Simulation summary

According to MS-PBEl, Cu3AgZn2Si2S8 (C2) (remark: doubtful: it includes the strain energy of another functional's geometry) has an enthalpy of formation of -0.4 eV per atom.
At the MACE-MPA-0 (machine-learned potential) level, Pt5Ni7 (C222) shows a Debye temperature from elastic constants of 335.5 K.